Calculated properties

Calculations on one Mo adatom on the Cu(111) surface biaxially compressed by 3% with transition-state theory on r²SCAN+rVV10 (remark: not checked against measurements; only a scale, as the barrier is under 3 kT) yield a jump rate per path along the easiest diffusion direction at 25 °C of 6.7e+11 s⁻¹, a jump rate per path along the easiest diffusion direction at 100 °C of 7.2e+11 s⁻¹, a jump rate per path along the easiest diffusion direction at 250 °C of 7.9e+11 s⁻¹ and a jump rate per path along the easiest diffusion direction at 400 °C of 8.3e+11 s⁻¹.